Relaxed structures from a DFT study of the gas-phase ligand exchange TaH2Cl3 + AlH3 → TaH3Cl2 + AlH2Cl

They can include metastable forms and fragments. Learned potentials proposed many of the starting structures.

A free molecule (2 Cl, 3 H and 1 Ta atoms, singlet), relaxed in ωB97X-D3(BJ):
6
pbc="F F F"
Ta -0.009 0.192 -0.057
Cl -1.681 1.453 0.8
Cl 1.568 0.923 -1.506
H 0.941 -0.154 1.36
H -0.889 -0.952 -1.031
H 0.07 -1.461 0.434

The products' complex (1 Al, 3 Cl, 5 H and 1 Ta atoms, singlet), relaxed in ωB97X-D3(BJ):
10
pbc="F F F"
Ta -0.135 -0.344 1.177
Cl 0.675 -0.747 -2.974
Cl 1.583 -0.243 2.655
Cl -2.141 -1.008 2.003
H 0.318 -1.654 0.126
H -0.412 1.335 0.785
Al 0.133 0.565 -1.421
H -0.112 2.07 -1.787
H 1.134 0.236 -0.091
H -1.04 -0.21 -0.472

The reactants' complex (1 Al, 3 Cl, 5 H and 1 Ta atoms, singlet), relaxed in ωB97X-D3(BJ):
10
pbc="F F F"
Ta 0.709 0.297 0.89
Cl 2.437 1.716 0.502
Cl 1.309 -1.287 2.399
Cl -1.061 1.498 1.741
H 0.017 0.909 -0.745
H 1.211 -0.73 -0.435
Al -1.018 -0.381 -1.207
H -2.495 0.181 -1.194
H -0.658 -0.891 0.392
H -0.45 -1.312 -2.343
